a relaxation time of 10 fs in r2SCAN with spin-orbit coupling gives Bi2SeCl in R-3m a power factor S²σ at optimal hole doping at room temperature for a relaxation time of 10 fs of 13.0 μW/(cm K²). DFT-r2SCAN gives Li7Zn5Ge3 in P-43m an intermediate principal plasma energy normalized to the largest of 1 and a color coordinate difference a* − b* of 43. r2SCAN, of the electrons alone, at long wavelengths gives SrLu2O(BO3)2 in Pnma an index of refraction (n) of 1.743 and a refractive index anisotropy (Δn) of 0.022. rev-vdW-DF2 gives PdP2Br4 in Immm a cell volume per atom of 35.0 Å3/atom. DFT-r2SCAN predicts that KBa2Bi3O9 in P-3m1 has a mass density of 7.51 g/cm^3, a formation energy with respect to competing phases of -2 meV atom⁻¹, a cohesive energy of 4.26 eV atom⁻¹ and a DOS at EF of 0.09 per eV per atom. DFT-PBEsol predicts that MgTiAl2 in P4/mmm has a cell volume per atom of 16.6 Å3/atom. r2SCAN, quasi-harmonic to first order predicts that Cu2Al2Si3P7 in C2 has a r²SCAN orientation-averaged coefficient of linear thermal expansion at room temperature of 4.8 ppm/°C, a r²SCAN mean coefficient of linear thermal expansion (CLTE) between 300 and 1000 K of 5.9 ppm/°C, a r2SCAN Grüneisen parameter γ at room temperature of 0.75 and an isochoric temperature derivative of pressure at room temperature from r2SCAN of 1.39 MPa/K. DFT-PBE gives CuTe in F-43m a total magnetic moment per atom of 0.00 μB/atom.